Simulation summary

AlN(0001) with 3/4 ML of F (1 ML = one per top-layer Al atom), surface Al atom (bonded to 3 N; 2.1 Å below the adsorbate-free surface's top heavy atom) beside reacted GaMe3 (split into C2H6Ga (on Al and F) and CH3 (on Al)), 1.00 nm⁻² coverage by PBEsol ΔSCF on r2SCAN+rVV10 geometries (remark: its lab check passed, but had no case like this; the slab has an unscreened polarization field; the slab's own field lowers the top's lines by roughly 0.55 eV against the substrate's; other products may be lower) => core-level Al 2p3/2 binding-energy shift (relative to the substrate's own line) 0.63 eV
bare β-Ga2O3(010), Al atom (in AlCl2; bonded to 2 Cl, and to 2 O of the surface) of reacted AlCl3 (split into AlCl2 (on Ga and O) and Cl (on Ga)), coverage 0.73 per nm² by PBEsol ΔSCF on r2SCAN+rVV10 geometries (remark: not checked against measurements; the surface is metastable, as it has a lower form; other products may be lower) => core-level Al 2p3/2 binding-energy shift (relative to Al bonded to 3 Cl in gaseous AlCl3) -1.82 eV
bare Mo(110) surface, Al atom (bonded to C and 2 Cl, and to 2 Mo of the surface) of intact adsorbed AlMeCl2, 0.89 nm⁻² coverage by PBEsol ΔSCF on r2SCAN+rVV10 geometries (remark: not checked against measurements; at best metastable, as a reacted form is lower) => core-level Al 2p3/2 binding-energy shift (relative to Al bonded to C and 2 Cl in gaseous AlMeCl2, after adding the adsorbate-free surface's work function) -3.48 eV
bare Au(111), Al atom (in C2H6Al; bonded to 2 C, and to 2 Au of the surface) of the adsorbed product of the step AlMe3 → AlMe2* + Me*, coverage 0.86 per nm² by r2SCAN ΔSCF on r2SCAN+rVV10 geometries (remark: not checked against measurements; the real surface's full reconstruction is left out; the product may have lower forms) => core-level Al 2p3/2 binding-energy shift (relative to Al bonded to 3 C in gaseous AlMe3, after adding the adsorbate-free surface's work function) -1.74 eV, initial-state part of the Al 2p3/2 shift (relative to Al bonded to 3 C in gaseous AlMe3, after adding the adsorbate-free surface's work function) 1.31 eV, final-state (screening) part of the Al 2p3/2 shift (relative to Al bonded to 3 C in gaseous AlMe3, after adding the adsorbate-free surface's work function) -3.05 eV
hydroxylated hexagonal La2O3(0001), with 10.0 OH per nm², Al atom (in C2H6Al; bonded to 2 C, and to 2 O of the surface) of the adsorbed product of the step O-H* + AlMe3 → O-AlMe2* + CH4, coverage 0.83 per nm² by r2SCAN ΔSCF on r2SCAN+rVV10 geometries (remark: not checked against measurements; one of several forms of this termination; the surface is metastable, as it has a lower form; the product may have lower forms; a little less sure, as it converged slowly) => core-level Al 2p3/2 binding-energy shift (relative to Al bonded to 3 C in gaseous AlMe3) -3.10 eV, final-state (screening) part of the Al 2p3/2 shift (relative to Al bonded to 3 C in gaseous AlMe3) -1.26 eV
gaseous fluorodimethylaluminium (AlMe2F), Al atom (bonded to F and 2 C), molecule in isolation by CCSD(T) with a fixed core hole on r2SCAN+rVV10 geometries (remark: its lab check passed, but lacked some of these elements) => core-level Al 2p3/2 binding-energy shift (relative to Al bonded to 3 Cl in gaseous AlCl3) -2.13 eV
Al2O3(1-102) (α phase, hydroxylated, terminal OH: 4.1 nm⁻², bridging OH: 4.1 nm⁻²), surface Al atom (bonded to 5 O, and to F of the adsorbate; 1.6 Å below the adsorbate-free surface's top heavy atom) beside reacted HF (split into F (on Al) and H (on O)), 0.82 nm⁻² coverage by r2SCAN ΔSCF on r2SCAN+rVV10 geometries (remark: its lab check passed, but had no case like this; other products may be lower) => core-level Al 2p3/2 binding-energy shift (relative to the substrate's own line) 0.38 eV, initial-state part of the Al 2p3/2 shift (relative to the substrate's own line) 0.06 eV, final-state (screening) part of the Al 2p3/2 shift (relative to the substrate's own line) 0.32 eV
bare Pt(111) surface, Al atom (in C4H10AlO; bonded to O and C, and to 2 Pt of the surface) of the adsorbed product of the step AlMe2(OiPr) → AlMe(OiPr)* + Me*, 0.94 nm⁻² coverage by r2SCAN ΔSCF on r2SCAN+rVV10 geometries (remark: not checked against measurements; the program warned about the relaxation's electronic state; the product may have lower forms) => core-level Al 2p3/2 binding-energy shift (relative to Al bonded to O and 2 C in gaseous AlMe2(OiPr), after adding the adsorbate-free surface's work function) -1.24 eV, initial-state part of the Al 2p3/2 shift (relative to Al bonded to O and 2 C in gaseous AlMe2(OiPr), after adding the adsorbate-free surface's work function) 1.66 eV, final-state (screening) part of the Al 2p3/2 shift (relative to Al bonded to O and 2 C in gaseous AlMe2(OiPr), after adding the adsorbate-free surface's work function) -2.90 eV
bare NiAl(110), surface Al atom (bonded to 6 Ni and 4 Al, and to Mg of the adsorbate; 0.1 Å below the adsorbate-free surface's top heavy atom) beside adsorbed MgCp2 (with a ligand detached from its metal), coverage 1.08 per nm² by PBEsol ΔSCF on r2SCAN+rVV10 geometries (remark: its lab check passed, but had no case like this; partly dissociated, with a bond stretched by over 18%) => core-level Al 2p3/2 binding-energy shift (relative to the substrate's own line) -0.08 eV